When Nb3C (space group Immm) is calculated with r²SCAN, the ΔH<sub>f</sub> is -0.11 eV/atom.

When defect chalcopyrite CdGa<sub>2</sub>Se<sub>4</sub> (space group I-4, tetragonal) is calculated with r²SCAN, the ΔH<sub>f</sub> is -0.75 eV/atom.